1. Si(111) terminated with one H per outermost Si atom, etch step (*Si)GeHF2 → *SiH + GeF2(g) (GeF2 leaving), 1.15 nm² surface cell: ωB97M-V//r²SCAN+rVV10 with a CCSD(T) cluster correction (remark: r2SCAN+rVV10 missed its lab check on barriers) activation energy 2.01 eV, reverse barrier height referenced to the adsorbed products 1.60 eV
2. amorphous TiO2 with 4.1 OH per nm², reaction C4H9S* → C4H8 + S* + H* at a full inhibitor layer of butanethiol (bound by BuSH + OH* → C4H9S* + H2O; 2.7 per nm²), 1.46 nm² cell: HSE06-D3(BJ)//r²SCAN+rVV10 (remark: r2SCAN+rVV10 missed its lab check on layers' densities and losses; one patch of a glass that a learned potential made) activation barrier 2.38 eV
3. bare TiN(100), reaction SiMe3Cl → SiMe3* + Cl* (SiMe3Cl = chlorotrimethylsilane), 1.16 nm² cell: rev-vdW-DF2//r²SCAN+rVV10 (remark: r2SCAN+rVV10 missed its lab check on barriers; its electronic state is in doubt) energy barrier with respect to the adsorbed state 0.90 eV, energy of the transition state with respect to the separated reactants 0.33 eV
4. pristine Rh(111), reaction HfCl4 → HfCl3* + Cl*, 0.99 nm² supercell: rev-vdW-DF2//r²SCAN+rVV10 (remark: r2SCAN+rVV10 missed its lab check on barriers; its electronic state is in doubt; r2SCAN+rVV10's magnetism here may be an artefact) energy barrier with respect to the adsorbed state 0.19 eV, energy of the transition state with respect to the separated reactants -1.93 eV